compound; space group; method; elastic Debye temperature [K]
In₃GaAs₂Sb₂; C2/m, #12; DFT (PBEsol); 206.3
TiAuAl; P-6m2, #187; DFT (PBEsol); 352.2
RuPSe; P2₁/c, #14; DFT (PBEsol); 510.9
IrRh; P-6m2, #187; DFT (r2SCAN); 379.1
In₅As₄Sb; Imm2, #44; PET-OMAD-S (machine-learned potential); 220.0
MgLuNS; P4/mmm, #123; DFT (PBEsol); 483.7
Al₂BP₃; I-4m2, #119; DFT (PBEsol); 615.3
CuYIn; P63/mmc; DFT (r2SCAN); 300.6
Pt₂AgIn; P4/mmm, #123; hybrid DFT (HSE06); 258.6
NaAlS₂; R-3m, #166; DFT (PBEsol); 499.8
La₂AlCd; P4/mmm, #123; hybrid DFT (HSE06); 230.1
CsNa4H5; C2/m; PET-MAD-S 1.6 (machine-learned potential); 307.4